Calculations on MgAuInS2 (P4mm) with r2SCAN+rVV10 yield a total magnetic moment per atom of 0.00 μB per atom.
With r2SCAN, we obtain for PdMoO4 (Pc) a total magnetic moment per atom of 0.00 μB per atom.